Simulation summary

1. perovskite SrTiO3 with 4 Ba for Sr in 8 formula units, one quasi-random cell, (110) film at +2% biaxial strain, space group Cc, pseudocubic axes a ≤ b: PBEsol on r²SCAN+rVV10 geometries (remark: not checked against measurements; for one orientation of the dopants) average Born effective charge of Sr along the a axis 2.59 e, ⟨Z*bb⟩ of Sr 2.59 e, mean Z*cc(Sr) 2.61 e, average Born effective charge of Ba along the a axis 2.74 e, ⟨Z*bb⟩ of Ba 2.74 e, mean Z*cc(Ba) 2.81 e